non-crystalline In-Ga oxide of metal composition In:Ga = 2:1, metal with the most spin at an O vacancy (charge +1) | r2SCAN (remark: not checked against measurements; a learned potential made the glass; this method's Ga and In couplings were 30 to 70% too small in two measured radicals; the isotropic part lacks core polarization; such forms are almost never the stable ones; most sites may ionize in a larger cell; some sites ionize in HSE06) | isotropic ⁶⁹Ga hyperfine coupling (mean over 7 sites where that is Ga) 1698 MHz | isotropic ⁶⁹Ga hyperfine coupling (lowest of 7 sites where that is Ga) 1161 MHz | isotropic ⁶⁹Ga hyperfine coupling (highest of 7 sites where that is Ga) 2562 MHz | scatter (1σ) of the isotropic ⁶⁹Ga hyperfine coupling (over 7 sites where that is Ga) 507 MHz
non-crystalline Ga-Zn oxide of metal composition Ga:Zn = 5:1, Ga atom (neighbours O at 1.82, 1.84, 1.87 and 1.93 Å; nearest metal Ga at 3.03 Å; 3.8 Å from the defect) at an O vacancy holding one H (charge 0; as H on metal; the missing O was bonded to 3 Ga; nearest metals Ga at 1.8 Å, Ga at 1.9 Å, Ga at 2.5 Å, Ga at 3.0 Å and Zn at 3.0 Å) | r2SCAN (remark: not checked against measurements; a learned potential made the glass; this method's Ga and In couplings were 30 to 70% too small in two measured radicals; the isotropic part lacks core polarization; this form is never the stable one in HSE06) | isotropic ⁶⁹Ga hyperfine coupling -30.3 MHz | principal ⁶⁹Ga hyperfine value (smallest in size) -27.4 MHz | principal ⁶⁹Ga hyperfine value (middle in size) -31.4 MHz | principal ⁶⁹Ga hyperfine value (largest in size) -32.2 MHz
amorphous In-Ga-Zn oxide (In:Ga:Zn = 1:4:1), Ga atom (neighbours O at 1.88, 1.90 and 1.98 Å; H at 2.16 Å; nearest metal Ga at 2.64 Å; 1.57 Å from the defect) at an O vacancy with one H 2.2 Å away (charge 0; as H on metal; the missing O was bonded to 3 Ga; the metals nearest to the vacant site are Ga at 1.6 Å, Ga at 1.7 Å, Ga at 2.4 Å, Ga at 3.7 Å and Ga at 3.7 Å) | r2SCAN (remark: not checked against measurements; a learned potential made the glass; this method's Ga and In couplings were 30 to 70% too small in two measured radicals; the isotropic part lacks core polarization; this form is never the stable one in HSE06) | isotropic ⁶⁹Ga hyperfine coupling 1616 MHz | principal ⁶⁹Ga hyperfine value (smallest in size) 1566 MHz | principal ⁶⁹Ga hyperfine value (middle in size) 1573 MHz | principal ⁶⁹Ga hyperfine value (largest in size) 1708 MHz
amorphous In-Ga-Zn oxide (In:Ga:Zn = 1:1:4), metal with the most spin at an O vacancy holding one H (charge 0; with one electron trapped on metals) | r2SCAN (remark: not checked against measurements; a learned potential made the glass; this method's Ga and In couplings were 30 to 70% too small in two measured radicals; the isotropic part lacks core polarization; such forms are almost never the stable ones; some sites may ionize in a larger cell; some sites have a separate and much higher structure than the next lower charge's) | isotropic ⁶⁹Ga hyperfine coupling (highest of 5 sites where that is Ga) 2702 MHz | scatter (1σ) of the isotropic ⁶⁹Ga hyperfine coupling (over 5 sites where that is Ga) 579 MHz
amorphous In-Ga-Zn oxide (In:Ga:Zn = 3:2:1), Ga atom (neighbours O at 1.92, 1.92, 1.93, 1.94 and 2.02 Å; nearest metal Zn at 3.11 Å; 4.55 Å from the defect) at an O vacancy with one H 2.8 Å away (charge 0; as H on metal; the missing O was bonded to 1 In, 1 Ga and 2 Zn; the metals nearest to the vacant site are Ga at 2.0 Å, In at 2.0 Å, Zn at 2.2 Å, Zn at 2.5 Å and In at 3.6 Å) | r2SCAN (remark: not checked against measurements; a learned potential made the glass; it may ionize in a larger cell; this method's Ga and In couplings were 30 to 70% too small in two measured radicals; the isotropic part lacks core polarization; this form is never the stable one in HSE06) | isotropic ⁶⁹Ga hyperfine coupling 112 MHz | principal ⁶⁹Ga hyperfine value (smallest in size) 108 MHz | principal ⁶⁹Ga hyperfine value (middle in size) 108 MHz | principal ⁶⁹Ga hyperfine value (largest in size) 121 MHz
am-InGaZnO$_4$, Ga atom (neighbours O at 1.77, 1.83 and 1.88 Å; nearest metal In at 2.85 Å; 2.5 Å from the defect) at an O vacancy holding one H (charge 0; as H on metal; the missing O was bonded to 1 In, 1 Ga and 2 Zn; nearest metals Zn at 2.0 Å, Zn at 2.0 Å, Ga at 2.5 Å, In at 2.6 Å and Ga at 3.3 Å) | LAK on r²SCAN geometries (remark: not checked against measurements; a learned potential made the glass; the isotropic part lacks core polarization; this form is never the stable one in HSE06) | isotropic ⁶⁹Ga hyperfine coupling 392 MHz | principal ⁶⁹Ga hyperfine value (smallest in size) 346 MHz | principal ⁶⁹Ga hyperfine value (middle in size) 349 MHz | principal ⁶⁹Ga hyperfine value (largest in size) 480 MHz
non-crystalline Ga-Zn oxide of metal composition Ga:Zn = 1:1, Ga atom (neighbours O at 1.81, 1.89 and 1.89 Å; H at 1.83 Å; nearest metal Ga at 2.54 Å; 1.55 Å from the defect) at an O vacancy holding one H (charge 0; as H on metal; the missing O was bonded to 3 Ga; nearest metals Ga at 1.6 Å, Ga at 2.0 Å, Ga at 2.1 Å, Zn at 3.2 Å and Zn at 3.3 Å) | r2SCAN (remark: not checked against measurements; a learned potential made the glass; it may ionize in a larger cell; this method's Ga and In couplings were 30 to 70% too small in two measured radicals; the isotropic part lacks core polarization; this form is never the stable one in HSE06) | isotropic ⁶⁹Ga hyperfine coupling 827 MHz | principal ⁶⁹Ga hyperfine value (smallest in size) 782 MHz | principal ⁶⁹Ga hyperfine value (middle in size) 790 MHz | principal ⁶⁹Ga hyperfine value (largest in size) 909 MHz
non-crystalline In-Ga oxide of metal composition In:Ga = 1:2, Ga atom (neighbours O at 1.83, 1.89, 1.94 and 1.99 Å; nearest metal Ga at 2.91 Å; 1.65 Å from the defect) at an O vacancy (charge +1; the missing O was bonded to 3 Ga; nearest metals Ga at 1.6 Å, Ga at 1.8 Å, Ga at 2.1 Å, In at 3.1 Å and Ga at 3.6 Å) | LAK on r²SCAN geometries (remark: not checked against measurements; a learned potential made the glass; it may ionize in a larger cell; the isotropic part lacks core polarization; this form is never the stable one in HSE06) | isotropic ⁶⁹Ga hyperfine coupling 770 MHz | principal ⁶⁹Ga hyperfine value (smallest in size) 727 MHz | principal ⁶⁹Ga hyperfine value (middle in size) 733 MHz | principal ⁶⁹Ga hyperfine value (largest in size) 849 MHz
non-crystalline In-Ga oxide of metal composition In:Ga = 1:5, Ga atom (neighbours O at 1.86, 1.91, 2.02 and 2.07 Å; nearest metal Ga at 2.82 Å; 1.81 Å from the defect) with the most spin in its sphere at an O vacancy with one H 3.3 Å away (charge 0; as H on metal; the missing O was bonded to 3 Ga; the metals nearest to the vacant site are Ga at 1.4 Å, Ga at 1.8 Å, Ga at 2.2 Å, Ga at 3.2 Å and Ga at 3.6 Å) | LAK on r²SCAN geometries (remark: not checked against measurements; a learned potential made the glass; the isotropic part lacks core polarization; this form is never the stable one in HSE06) | isotropic ⁶⁹Ga hyperfine coupling 1809 MHz | principal ⁶⁹Ga hyperfine value (smallest in size) 1743 MHz | principal ⁶⁹Ga hyperfine value (middle in size) 1744 MHz | principal ⁶⁹Ga hyperfine value (largest in size) 1941 MHz
a-InGaZnO (In:Ga:Zn = 2:1:1), Ga atom (neighbours O at 1.81, 1.84 and 1.92 Å; H at 1.57 Å; nearest metal Zn at 3.03 Å; 1.57 Å from the defect) at an O vacancy with one H 2.4 Å away (charge 0; as H on metal; the missing O was bonded to 1 In and 2 Ga; the metals nearest to the vacant site are In at 1.8 Å, In at 2.4 Å, Ga at 2.6 Å, Zn at 3.0 Å and Ga at 3.5 Å) | HSE06 on r²SCAN geometries (remark: not checked against measurements; a learned potential made the glass; this method's Ga and In couplings were 30 to 70% too small in two measured radicals; the isotropic part lacks core polarization; this form is never the stable one in HSE06) | isotropic ⁶⁹Ga hyperfine coupling 31.8 MHz | principal ⁶⁹Ga hyperfine value (smallest in size) 27.5 MHz | principal ⁶⁹Ga hyperfine value (middle in size) 28.1 MHz | principal ⁶⁹Ga hyperfine value (largest in size) 39.9 MHz
amorphous In-Ga-Zn oxide (In:Ga:Zn = 1:1:2), Ga atom (neighbours O at 1.81, 1.82 and 1.86 Å; nearest metal Ga at 2.85 Å; 1.98 Å from the defect) with the most spin in its sphere at an O vacancy with one H 3.4 Å away (charge 0; as H on metal; the missing O was bonded to 2 Ga and 1 Zn; the metals nearest to the vacant site are Ga at 1.3 Å, Ga at 2.0 Å, Zn at 2.6 Å, Zn at 3.1 Å and Zn at 3.4 Å) | r2SCAN (remark: not checked against measurements; a learned potential made the glass; this method's Ga and In couplings were 30 to 70% too small in two measured radicals; the isotropic part lacks core polarization; this form is never the stable one in HSE06) | isotropic ⁶⁹Ga hyperfine coupling 1064 MHz | principal ⁶⁹Ga hyperfine value (smallest in size) 998 MHz | principal ⁶⁹Ga hyperfine value (middle in size) 1001 MHz | principal ⁶⁹Ga hyperfine value (largest in size) 1193 MHz